Calculated properties

When the reaction O-H* + HfCp(NMe2)3 → O-Hf(C5H5)(NMe2)2* + HNMe2 (HfCp(NMe2)3 = (cyclopentadienyl)tris(dimethylamido)hafnium) at a full inhibitor layer of benzotriazole (bound by benzotriazole + OH* → C6H4N3* + H2O; 4.2 per nm²) on amorphous HfO₂ with 6.7 OH/nm² (supercell area 1.19 nm², p_gas = 10 Pa) is calculated with transition-state theory on rev-vdW-DF2//r²SCAN+rVV10 (remark: not checked against measurements; a surface atom is drawn up, over an unknown barrier; from a constrained structure, not a true saddle; one patch of a glass that a learned potential made; the final products' energy is unknown; with estimated vibrations), the log₁₀ of the net reaction rate per surface site (s⁻¹) at 150 °C, side reactions ignored is -50.7, the log₁₀ of the net reaction rate per surface site (s⁻¹) at 250 °C, side reactions ignored is -42.4 and the log₁₀ of the net reaction rate per surface site (s⁻¹) at 350 °C, side reactions ignored is -36.7.